Simulation summary

| Crystal | Symmetry | System | Functional | Result |
|---|---|---|---|---|
| Ag2HgGeTe3S | Cm | Ru on Ag's site | the study of a defect (r²SCAN+rVV10, against HSE06's band edges) | E_f(defect) at E_F = (E_V + E_C)/2 for the most favorable chemical potentials 2.33 eV |
| Cu₃FeS₄ | I-42m, No. 121 | - | DFT-HSE06 | total magnetic moment per atom 0.38 μB per atom |